Simulation summary

Formula & Method & Remark & Electronic permittivity of the film along the normal \\
\hline
cubic BaF$_{2}$(110)/1L-MoTe$_{2}$ interface & r2SCAN+rVV10 & this method missed its lab check & 2.30 \\
Cmc21 Si2N2O(100) on P4/mmm TiAl(101) & r2SCAN+rVV10 & this method missed its lab check & 3.03 \\